Calculated properties

In2Se3 (Cc)
functional: r²SCAN+rVV10
formation energy per atom: -0.67 eV atom⁻¹
expt.: In2Se3 (SOL-A): formation enthalpy = -78 kcal/mol, or -0.676 eV/atom (298 K)

Cu2As2O7 (C2/c)
functional: r2SCAN meta-GGA
formation energy per atom: -1.11 eV atom⁻¹

Ti2PbC (P63/mmc)
functional: r2SCAN meta-GGA
formation energy per atom: -0.68 eV atom⁻¹

cadmium diphosphide (I4122, tetragonal)
functional: r2SCAN meta-GGA
formation energy per atom: -0.18 eV atom⁻¹

Bi4Ir6O19 (I23)
functional: r2SCAN meta-GGA
formation energy per atom: -0.96 eV atom⁻¹

Ca1 H4 N12 P6 (Cmce, orthorhombic)
functional: r2SCAN meta-GGA
formation energy per atom: -0.68 eV atom⁻¹

Ba2 P2 Si1 (P21/c, monoclinic)
functional: r²SCAN+rVV10
formation energy per atom: -1.12 eV atom⁻¹

Ga1 La1 O1 S2 (Pbcm, orthorhombic)
functional: r2SCAN meta-GGA
formation energy per atom: -2.15 eV atom⁻¹

h-lithium manganese borate
functional: r²SCAN+U
formation energy per atom: -2.44 eV atom⁻¹

defect chalcopyrite cadmium gallium telluride
functional: r²SCAN+rVV10
formation energy per atom: -0.44 eV atom⁻¹

Bi1 Lu1 O3 (R3c, rhombohedral)
functional: r2SCAN meta-GGA
formation energy per atom: -2.53 eV atom⁻¹

As1 Sb1 Se2 Te1 (R3m, rhombohedral)
functional: r²SCAN+rVV10
formation energy per atom: -0.16 eV atom⁻¹

zirconium tungstate (Pmn21, orthorhombic)
functional: r2SCAN meta-GGA
formation energy per atom: -2.66 eV atom⁻¹

O9 Sc1 V3 (C2/c, monoclinic)
functional: r2SCAN meta-GGA
formation energy per atom: -2.79 eV atom⁻¹

Er2Y5Pd2Te2 (Imm2)
functional: r2SCAN meta-GGA
formation energy per atom: -0.95 eV atom⁻¹

manganese tetraboride (Pnnm, orthorhombic)
functional: r2SCAN meta-GGA
formation energy per atom: -0.24 eV atom⁻¹

Br10 Pd1 Y6 (P-1, triclinic)
functional: r²SCAN+rVV10
formation energy per atom: -1.81 eV atom⁻¹

O2 S1 Se1 Sr2 Zn2 (P3m1, trigonal)
functional: r2SCAN meta-GGA
formation energy per atom: -2.03 eV atom⁻¹

scandium(III) sulfide (P-1, triclinic)
functional: r2SCAN meta-GGA
formation energy per atom: -2.19 eV atom⁻¹
expt.: Sc2S3 (Fddd): formation enthalpy = -1171.5 kJ/mol (298 K)

Rb2Co(H2P2O7)2·2H2O (P-1, triclinic)
functional: r²SCAN+U
formation energy per atom: -1.93 eV atom⁻¹

In1 K2 Na1 P2 (Ibam, orthorhombic)
functional: r²SCAN+rVV10
formation energy per atom: -0.58 eV atom⁻¹

Ba3 O4 Zn1 (R-3c, rhombohedral)
functional: r2SCAN meta-GGA
formation energy per atom: -2.50 eV atom⁻¹

vanadium ditelluride (C2/m, monoclinic)
functional: r²SCAN+rVV10
formation energy per atom: -0.45 eV atom⁻¹

Sr2MgRhO6 (I4/m)
functional: r2SCAN meta-GGA
formation energy per atom: -2.20 eV atom⁻¹

O6 Sn1 Sr1 Te1 (P312, trigonal)
functional: r2SCAN meta-GGA
formation energy per atom: -1.96 eV atom⁻¹

CaGeWO6 (P-31c)
functional: r2SCAN meta-GGA
formation energy per atom: -2.43 eV atom⁻¹

B2 Mg3 O8 Pd1 (C2/m, monoclinic)
functional: r2SCAN meta-GGA
formation energy per atom: -2.41 eV atom⁻¹

O4 S1 Te1 (Ima2, orthorhombic)
functional: r2SCAN meta-GGA
formation energy per atom: -1.05 eV atom⁻¹

Hg-1212 (P4/mmm, tetragonal)
functional: r2SCAN meta-GGA
formation energy per atom: -1.89 eV atom⁻¹

B1 Cl1 N2 Sr2 (Pnma, orthorhombic)
functional: r2SCAN meta-GGA
formation energy per atom: -1.71 eV atom⁻¹

Mg1 Sb4 Te7 (P-3m1, trigonal)
functional: r²SCAN+rVV10
formation energy per atom: -0.27 eV atom⁻¹

AuScTe2 (P-421m)
functional: r²SCAN+rVV10
formation energy per atom: -0.86 eV atom⁻¹